Calculated properties

formula; symmetry; theory; result
La4Mg3Pd intermetallic; P4/mmm, #123; r2SCAN meta-GGA; "EFG Vzz (Pd) -4.35 ×10²¹ V/m²; electric field gradient asymmetry η at the palladium nucleus 0.00; abs(CQ) for Pd 69.4 MHz; highest nuclear quadrupole resonance frequency of palladium 20.8 MHz"
strontium silver zinc germanide SrAgZn2Ge; Imm2, #44; r2SCAN meta-GGA; "EFG Vzz (Sr) 2.24 ×10²¹ V/m²; electric field gradient asymmetry η at the strontium nucleus 0.21; abs(CQ) for Sr 16.5 MHz; highest nuclear quadrupole resonance frequency of strontium 2.75 MHz; EFG Vzz (Ag) -5.40 ×10²¹ V/m²; electric field gradient asymmetry η at the silver nucleus 0.67"
tantalum rhodium selenide Ta2RhSe6; C2/m, #12; r²SCAN+rVV10; "distance between the nearest tantalum and selenium atoms 2.46 Å; distance between the nearest rhodium and selenium atoms 2.54 Å"
yttrium platinum silicide Y3Pt4Si4; Immm, #71; r2SCAN meta-GGA; "ε2 at 0.5 eV excluding the intraband (Drude) term 19; ε2 at 0.75 eV excluding the intraband (Drude) term 16; ε2 at 1 eV excluding the intraband (Drude) term 13; ε2 at 1.25 eV excluding the intraband (Drude) term 10; ε2 at 1.5 eV excluding the intraband (Drude) term 12; ε2 at 2 eV excluding the intraband (Drude) term 20"
Al(OH)2Br·2H2O; C2/c; r²SCAN+rVV10; "me* (23° from [100]) 0.42 m₀; me* (23° from c*) 0.45 m₀; electron effective mass along [010] 0.47 m₀"
YbIr6Si4; P-6m2; r2SCAN meta-GGA; "⟨V_Bader⟩(Yb) 14.0 Å³; ⟨V_Bader⟩(Ir) 18.6 Å³; ⟨V_Bader⟩(Si) 8.9 Å³"
ordered Cu3Ga0.5Al0.5; Pmm2, #25; r2SCAN meta-GGA; "EFG Vzz (Ga) -0.78 ×10²¹ V/m²; electric field gradient asymmetry η at the gallium nucleus 0.50; abs(CQ) for Ga 3.20 MHz; highest nuclear quadrupole resonance frequency of gallium 1.67 MHz; EFG Vzz (Al) -0.11 ×10²¹ V/m²; electric field gradient asymmetry η at the aluminum nucleus 0.86"
Ba2YHO3; P4/nmm, #129; r²SCAN shifted to the HSE06 gap; "direct absorption edge (α = 1 μm⁻¹) 5.19 eV; calculated offset of the absorption onset above the band gap 0.61 eV; direct absorption edge (α = 10 μm⁻¹) 5.39 eV; direct absorption coefficient at 589 nm 0.00 per μm; maximum theoretical PV efficiency for a 0.5-micrometer-thick absorber (direct absorption only) 0.0 %"
Ag3GaAl2; Pmmn; r2SCAN meta-GGA; "number of electrons in occupied 4d states per Ag atom 9.8; Ag 4d-band center vs. EF (occupied states) -5.69 eV; number of electrons in occupied 4s states per Ga atom 1.3; Ga 4s-band center vs. EF (occupied states) -6.27 eV; number of electrons in occupied 4p states per Ga atom 2.4; Ga 4p-band center vs. EF (occupied states) -4.09 eV"
K4Os2OCl10; I4/mmm, #139; r²SCAN shifted to the HSE06 gap with spin–orbit coupling; "long-wavelength limit of the optical refractive index n∞ 2.25; electronic dielectric constant 5.07; Δn (long-wavelength limit) 1.039; optical anisotropy Δn (589 nm) 2.920; direct absorption edge (α = 1 μm⁻¹) 1.46 eV; calculated offset of the absorption onset above the band gap 0.03 eV"
titanium indium carbide Ti6InC; R-3, #148; r2SCAN meta-GGA; "mean net atomic charge of Ti from Bader analysis 0.67 e; mean net atomic charge of In from Bader analysis -1.58 e; mean net atomic charge of C from Bader analysis -2.47 e"
Ca5Pt2Au; I4/mcm; r2SCAN meta-GGA; worst-axis resistivity scaling figure of merit ρ0 × λ 27.2 ×10⁻¹⁶ Ω m²
Sc2CoCu2 intermetallic; I4/mmm, #139; r2SCAN meta-GGA; total magnetic moment per atom 0.06 μ_B/atom
Sc2GaSi; P21/m; r2SCAN meta-GGA; "shear modulus μ 67.4 GPa; tensile modulus 163 GPa; Poisson ratio (ν) 0.21; D_calc 4.10 g/cm³; bulk modulus 94.4 GPa; universal anisotropy index A^U 0.39"
cesium strontium tin chloride Cs3SrSn2Cl9; P-3m1, #164; r²SCAN with spin–orbit coupling; "VB spin splitting 0.00 meV; k-linear spin-splitting coefficient of the valence band 0.00 eV Å; spin-orbit split-off energy of the conduction band 0.45 eV; conduction-electron spin splitting 0.00 meV; spin-splitting coefficient αCB 0.00 eV Å"
Ag2CuPS4; I-4; r2SCAN meta-GGA; energy offset between the first and second valence bands 0.01 eV